Q: What does the Bethe-Salpeter equation (on r²SCAN's bands) give for Na3VS4 (space group P-43n) (gap: G0W0)?
A: The S<sub>1</sub> exciton binding energy (BSE) is 0.855 eV and the singlet–triplet exchange splitting of the lowest exciton is 199.4 meV.

Task: estimate the the Bethe-Salpeter equation (on r²SCAN's bands) result for mercury(II) molybdate (HgMoO<sub>4</sub>) (space group C2/c).
Answer: S<sub>1</sub> exciton binding energy (BSE) 0.521 eV, first bright exciton energy above S<sub>1</sub> 162 meV, total oscillator strength of the first bright excitonic transition 0.33 per nm³, first bright exciton's oscillator strength in its most strongly absorbed polarisation 1.0 per nm³ and singlet–triplet exchange splitting of the lowest exciton 248.0 meV

Q: What does the Bethe-Salpeter equation (on r²SCAN's bands) give for Al<sub>5</sub>AsO<sub>9</sub> (space group Cmc2<sub>1</sub>) (gap: G0W0)?
A: The S<sub>1</sub> exciton binding energy (BSE) is 1.564 eV, the first bright exciton energy above S<sub>1</sub> is 0.000 meV, the energy spacing from the lowest singlet exciton (S<sub>1</sub>) to the first nondark one is 0.000 meV, the total oscillator strength of the first bright excitonic transition is 0.89 per nm³, the first bright exciton's oscillator strength in its most strongly absorbed polarisation is 2.7 per nm³ and the singlet–triplet exchange splitting of the lowest exciton is 1171.9 meV.

Task: estimate the the Bethe-Salpeter equation (on r²SCAN's bands) result for CaH<sub>7</sub>Rh (space group Cm) (gap: HSE06).
Answer: S<sub>1</sub> exciton binding energy (BSE) 0.888 eV, first bright exciton energy above S<sub>1</sub> 0.000 meV, total oscillator strength of the first bright excitonic transition 0.44 per nm³, first bright exciton's oscillator strength in its most strongly absorbed polarisation 1.3 per nm³ and singlet–triplet exchange splitting of the lowest exciton 323.4 meV

Q: What does the Bethe-Salpeter equation (on r²SCAN's bands) give for antimony(III) oxyfluoride (SbOF) (space group P2<sub>1</sub>/c)?
A: The S<sub>1</sub> exciton binding energy (BSE) is 0.663 eV, the first bright exciton energy above S<sub>1</sub> is 0.000 meV, the total oscillator strength of the first bright excitonic transition is 3.55 per nm³, the first bright exciton's oscillator strength in its most strongly absorbed polarisation is 10.7 per nm³ and the singlet–triplet exchange splitting of the lowest exciton is 454.8 meV.

Q: What does the Bethe-Salpeter equation (on r²SCAN's bands) give for I<sub>6</sub>PSb (space group R3) (gap: HSE06)?
A: The S<sub>1</sub> exciton binding energy (BSE) is 0.382 eV, the first bright exciton energy above S<sub>1</sub> is 28 meV, the energy spacing from the lowest singlet exciton (S<sub>1</sub>) to the first nondark one is 0.000 meV, the total oscillator strength of the first bright excitonic transition is 0.89 per nm³, the first bright exciton's oscillator strength in its most strongly absorbed polarisation is 1.3 per nm³ and the singlet–triplet exchange splitting of the lowest exciton is 402.1 meV.

Task: estimate the the Bethe-Salpeter equation (on r²SCAN's bands) result for Cs<sub>2</sub>O<sub>7</sub>P<sub>2</sub>Sn (space group P4bm) (gap: G0W0).
Answer: S<sub>1</sub> exciton binding energy (BSE) 0.985 eV, first bright exciton energy above S<sub>1</sub> 346 meV, energy spacing from the lowest singlet exciton (S<sub>1</sub>) to the first nondark one 346 meV, total oscillator strength of the first bright excitonic transition 1.21 per nm³, first bright exciton's oscillator strength in its most strongly absorbed polarisation 3.6 per nm³ and singlet–triplet exchange splitting of the lowest exciton 691.4 meV

Task: estimate the the Bethe-Salpeter equation (on r²SCAN's bands) result for F<sub>3</sub>RbTl<sub>2</sub> (space group P4/mmm).
Answer: S<sub>1</sub> exciton binding energy (BSE) 0.459 eV, first bright exciton energy above S<sub>1</sub> 0.000 meV, total oscillator strength of the first bright excitonic transition 2.96 per nm³ and first bright exciton's oscillator strength in its most strongly absorbed polarisation 4.4 per nm³

Q: What does the Bethe-Salpeter equation (on r²SCAN's bands) give for FH<sub>3</sub>N (space group R-3m)?
A: The S<sub>1</sub> exciton binding energy (BSE) is 1.858 eV, the first bright exciton energy above S<sub>1</sub> is 12 meV, the total oscillator strength of the first bright excitonic transition is 2.46 per nm³ and the singlet–triplet exchange splitting of the lowest exciton is 226.8 meV.

Q: What does the Bethe-Salpeter equation (on r²SCAN's bands) give for Br<sub>2</sub>NaRb (space group R-3m)?
A: The S<sub>1</sub> exciton binding energy (BSE) is 0.795 eV, the first bright exciton energy above S<sub>1</sub> is 0.000 meV, the total oscillator strength of the first bright excitonic transition is 2.49 per nm³, the first bright exciton's oscillator strength in its most strongly absorbed polarisation is 7.5 per nm³ and the singlet–triplet exchange splitting of the lowest exciton is 116.5 meV.

Task: estimate the the Bethe-Salpeter equation (on r²SCAN's bands) result for cubic double perovskite strontium zinc tungstate.
Answer: S<sub>1</sub> exciton binding energy (BSE) 1.084 eV, first bright exciton energy above S<sub>1</sub> 239 meV, total oscillator strength of the first bright excitonic transition 2.33 per nm³ and singlet–triplet exchange splitting of the lowest exciton 350.7 meV

Q: What does the Bethe-Salpeter equation (on r²SCAN's bands) give for Ac2NbO4N (space group Pnma)?
A: The S<sub>1</sub> exciton binding energy (BSE) is 0.892 eV, the first bright exciton energy above S<sub>1</sub> is 5 meV, the energy spacing from the lowest singlet exciton (S<sub>1</sub>) to the first nondark one is 5 meV, the total oscillator strength of the first bright excitonic transition is 2.36 per nm³, the first bright exciton's oscillator strength in its most strongly absorbed polarisation is 7.1 per nm³ and the singlet–triplet exchange splitting of the lowest exciton is 107.5 meV.

Task: estimate the the Bethe-Salpeter equation (on r²SCAN's bands) result for δ-aluminum oxyhydroxide (space group Pmn2<sub>1</sub>) (gap: G0W0).
Answer: S<sub>1</sub> exciton binding energy (BSE) 0.536 eV, first bright exciton energy above S<sub>1</sub> 0.000 meV, energy spacing from the lowest singlet exciton (S<sub>1</sub>) to the first nondark one 0.000 meV, total oscillator strength of the first bright excitonic transition 1.83 per nm³, first bright exciton's oscillator strength in its most strongly absorbed polarisation 5.5 per nm³ and singlet–triplet exchange splitting of the lowest exciton 85.5 meV

Q: What does the Bethe-Salpeter equation (on r²SCAN's bands) give for Ge<sub>2</sub>Li<sub>2</sub>Na<sub>3</sub>S<sub>5</sub> (space group P-1) (gap: G0W0)?
A: The S<sub>1</sub> exciton binding energy (BSE) is 0.380 eV, the energy of the first bright exciton relative to the lowest singlet is 0.000 meV and the energy spacing from the lowest singlet exciton (S<sub>1</sub>) to the first nondark one is 0.000 meV.

Q: What does the Bethe-Salpeter equation (on r²SCAN's bands) give for Al2Si2O5(OH)4 (space group P1) (gap: G0W0)?
A: The S<sub>1</sub> exciton binding energy (BSE) is 0.911 eV, the first bright exciton energy above S<sub>1</sub> is 0.000 meV, the energy spacing from the lowest singlet exciton (S<sub>1</sub>) to the first nondark one is 0.000 meV, the total oscillator strength of the first bright excitonic transition is 0.20 per nm³, the first bright exciton's oscillator strength in its most strongly absorbed polarisation is 0.6 per nm³ and the singlet–triplet exchange splitting of the lowest exciton is 114.7 meV.

Q: What does the Bethe-Salpeter equation (on r²SCAN's bands) give for Ba<sub>2</sub>O<sub>6</sub>PdTh (space group Fm-3m)?
A: The S<sub>1</sub> exciton binding energy (BSE) is 0.825 eV and the singlet–triplet exchange splitting of the lowest exciton is 372.4 meV.

Task: estimate the the Bethe-Salpeter equation (on r²SCAN's bands) result for RuO4 (space group R3c).
Answer: S<sub>1</sub> exciton binding energy (BSE) 1.985 eV, first bright exciton energy above S<sub>1</sub> 398 meV, energy spacing from the lowest singlet exciton (S<sub>1</sub>) to the first nondark one 398 meV, total oscillator strength of the first bright excitonic transition 0.30 per nm³, first bright exciton's oscillator strength in its most strongly absorbed polarisation 0.5 per nm³ and singlet–triplet exchange splitting of the lowest exciton 671.1 meV

Q: What does the Bethe-Salpeter equation (on r²SCAN's bands) give for O<sub>8</sub>S<sub>3</sub> (space group P1) (gap: G0W0)?
A: The S<sub>1</sub> exciton binding energy (BSE) is 3.100 eV, the first bright exciton energy above S<sub>1</sub> is 0.000 meV, the energy spacing from the lowest singlet exciton (S<sub>1</sub>) to the first nondark one is 0.000 meV, the total oscillator strength of the first bright excitonic transition is 0.40 per nm³, the first bright exciton's oscillator strength in its most strongly absorbed polarisation is 1.2 per nm³ and the singlet–triplet exchange splitting of the lowest exciton is 1112.7 meV.

Q: What does the Bethe-Salpeter equation (on r²SCAN's bands) give for zircon-type scandium phosphate?
A: The S<sub>1</sub> exciton binding energy (BSE) is 1.241 eV, the first bright exciton energy above S<sub>1</sub> is 69 meV, the total oscillator strength of the first bright excitonic transition is 1.57 per nm³ and the singlet–triplet exchange splitting of the lowest exciton is 15.2 meV.

Task: estimate the the Bethe-Salpeter equation (on r²SCAN's bands) result for Br<sub>2</sub>CsInS (space group Cmce).
Answer: S<sub>1</sub> exciton binding energy (BSE) 0.871 eV, first bright exciton energy above S<sub>1</sub> 112 meV, energy spacing from the lowest singlet exciton (S<sub>1</sub>) to the first nondark one 112 meV, total oscillator strength of the first bright excitonic transition 0.52 per nm³, first bright exciton's oscillator strength in its most strongly absorbed polarisation 1.6 per nm³ and singlet–triplet exchange splitting of the lowest exciton 325.4 meV

Task: estimate the the Bethe-Salpeter equation (on r²SCAN's bands) result for ClO<sub>6</sub>RbSb<sub>4</sub> (space group P6/mmm).
Answer: S<sub>1</sub> exciton binding energy (BSE) 0.719 eV, first bright exciton energy above S<sub>1</sub> 195 meV, energy spacing from the lowest singlet exciton (S<sub>1</sub>) to the first nondark one 195 meV, total oscillator strength of the first bright excitonic transition 4.83 per nm³, first bright exciton's oscillator strength in its most strongly absorbed polarisation 7.2 per nm³ and singlet–triplet exchange splitting of the lowest exciton 589.7 meV

Task: estimate the the Bethe-Salpeter equation (on r²SCAN's bands) result for rhombohedral antimony triiodide (space group R-3).
Answer: S<sub>1</sub> exciton binding energy (BSE) 0.270 eV

Q: What does the Bethe-Salpeter equation (on r²SCAN's bands) give for K3VS4 (space group I-43m)?
A: The S<sub>1</sub> exciton binding energy (BSE) is 1.067 eV, the first bright exciton energy above S<sub>1</sub> is 186 meV, the energy spacing from the lowest singlet exciton (S<sub>1</sub>) to the first nondark one is 186 meV, the total oscillator strength of the first bright excitonic transition is 0.88 per nm³, the first bright exciton's oscillator strength in its most strongly absorbed polarisation is 0.9 per nm³ and the singlet–triplet exchange splitting of the lowest exciton is 230.4 meV.

Q: What does the Bethe-Salpeter equation (on r²SCAN's bands) give for GaNS2Cl6 (space group Imm2)?
A: The S<sub>1</sub> exciton binding energy (BSE) is 1.169 eV, the first bright exciton energy above S<sub>1</sub> is 0.000 meV, the total oscillator strength of the first bright excitonic transition is 1.35 per nm³, the first bright exciton's oscillator strength in its most strongly absorbed polarisation is 4.0 per nm³ and the exciton energy difference E(S<sub>1</sub>) − E(T<sub>1</sub>) is 1519.0 meV.

Task: estimate the the Bethe-Salpeter equation (on r²SCAN's bands) result for Cl<sub>6</sub>MgZn<sub>2</sub> (space group I2<sub>1</sub>2<sub>1</sub>2<sub>1</sub>).
Answer: S<sub>1</sub> exciton binding energy (BSE) 0.967 eV, first bright exciton energy above S<sub>1</sub> 0.000 meV, energy spacing from the lowest singlet exciton (S<sub>1</sub>) to the first nondark one 0.000 meV, total oscillator strength of the first bright excitonic transition 1.77 per nm³, first bright exciton's oscillator strength in its most strongly absorbed polarisation 5.3 per nm³ and singlet–triplet exchange splitting of the lowest exciton 265.6 meV

Task: estimate the the Bethe-Salpeter equation (on r²SCAN's bands) result for K2MgCl4 (space group I4/mmm).
Answer: S<sub>1</sub> exciton binding energy (BSE) 1.119 eV, first bright exciton energy above S<sub>1</sub> 0.000 meV, total oscillator strength of the first bright excitonic transition 5.81 per nm³, first bright exciton's oscillator strength in its most strongly absorbed polarisation 8.7 per nm³ and singlet–triplet exchange splitting of the lowest exciton 182.1 meV

Task: estimate the the Bethe-Salpeter equation (on r²SCAN's bands) result for Cl<sub>4</sub>CuGa (space group P-42c).
Answer: S<sub>1</sub> exciton binding energy (BSE) 0.755 eV, first bright exciton energy above S<sub>1</sub> 0.000 meV, total oscillator strength of the first bright excitonic transition 0.31 per nm³ and singlet–triplet exchange splitting of the lowest exciton 101.5 meV

Task: estimate the the Bethe-Salpeter equation (on r²SCAN's bands) result for Al<sub>2</sub>Cs<sub>2</sub>O<sub>5</sub> (space group C2/m) (gap: G0W0).
Answer: S<sub>1</sub> exciton binding energy (BSE) 2.625 eV, first bright exciton energy above S<sub>1</sub> 2387 meV, energy spacing from the lowest singlet exciton (S<sub>1</sub>) to the first nondark one 0.000 meV, total oscillator strength of the first bright excitonic transition 0.14 per nm³, first bright exciton's oscillator strength in its most strongly absorbed polarisation 0.4 per nm³ and singlet–triplet exchange splitting of the lowest exciton 1139.0 meV

Q: What does the Bethe-Salpeter equation (on r²SCAN's bands) give for Cl<sub>6</sub>TeTl<sub>2</sub> (space group Fm-3m)?
A: The S<sub>1</sub> exciton binding energy (BSE) is 0.426 eV, the first bright exciton energy above S<sub>1</sub> is 0.000 meV, the total oscillator strength of the first bright excitonic transition is 1.66 per nm³ and the singlet–triplet exchange splitting of the lowest exciton is 901.6 meV.

Task: estimate the the Bethe-Salpeter equation (on r²SCAN's bands) result for yttrium amide (Y(NH<sub>2</sub>)<sub>3</sub>) (space group P2<sub>1</sub>/c).
Answer: S<sub>1</sub> exciton binding energy (BSE) 0.863 eV, first bright exciton energy above S<sub>1</sub> 0.000 meV, energy spacing from the lowest singlet exciton (S<sub>1</sub>) to the first nondark one 0.000 meV, total oscillator strength of the first bright excitonic transition 2.25 per nm³, first bright exciton's oscillator strength in its most strongly absorbed polarisation 6.7 per nm³ and singlet–triplet exchange splitting of the lowest exciton 108.9 meV

Task: estimate the the Bethe-Salpeter equation (on r²SCAN's bands) result for As2SO6 (space group C2).
Answer: S<sub>1</sub> exciton binding energy (BSE) 1.025 eV, first bright exciton energy above S<sub>1</sub> 0.000 meV, energy spacing from the lowest singlet exciton (S<sub>1</sub>) to the first nondark one 0.000 meV, total oscillator strength of the first bright excitonic transition 2.67 per nm³, first bright exciton's oscillator strength in its most strongly absorbed polarisation 8.0 per nm³ and singlet–triplet exchange splitting of the lowest exciton 814.5 meV

Q: What does the Bethe-Salpeter equation (on r²SCAN's bands) give for Ba2SrO3 (space group I4/mmm)?
A: The S<sub>1</sub> exciton binding energy (BSE) is 0.390 eV.